Simulation summary

[r2SCAN with HSE06 band edges] monoclinic Ba2Ti4O9F2 (#12), Cr incorporated on the Ti sublattice (Cr_Ti), 4i site at (0.17, 0, 0.23) (remark: further charges may be stable): (+/2+) thermodynamic transition level above the valence band edge = 1.32 eV, (+/2+) thermodynamic transition level below the conduction band edge = 2.79 eV, (0/+) thermodynamic transition level above the valence band edge = 1.97 eV, (0/+) thermodynamic transition level below the conduction band edge = 2.14 eV, (-/0) thermodynamic transition level above the valence band edge = 2.29 eV, (-/0) thermodynamic transition level below the conduction band edge = 1.82 eV
[HSE06 hybrid DFT] Y2.167Sc3.833WO12 (#148), chemically disordered alloy: calculated band-gap energy (incl. SOC) = 4.63 eV, calculated minimum vertical gap between the valence and conduction bands = 4.86 eV, calculated bowing constant of the band gap = -0.18 eV
[r2SCAN meta-GGA] rhombohedral La2OSeF2 (#166), neutral La vacancy (V_La), La-rich chemical potential, lattice site 6c, frac. coords. [0, 0, 0.13]: unrelaxed defect formation energy = 13.45 eV
[r2SCAN with HSE06 band edges] monoclinic In7GaO12 (#15), In-on-Ga antisite defect (In_Ga), in the growth regime where the defect forms most readily (remark: Its formation energy is below zero at every Fermi level, so either the crystal takes up this defect in bulk, or a competing phase that would limit it isn't listed): midgap formation energy = -0.24 eV